Calculated properties

Compound; Method; Remark; Highest occupied level relative to the bulk valence band maximum [eV]; Lowest empty level relative to the bulk conduction band minimum [eV]
Σ61 (650)[001] symmetric tilt grain boundary in diamond-cubic Si; DFT-PBEsol; "from thin grains and few k-points, so it can be tenths of an eV off; may depend on the cell's size"; 0.09; -0.02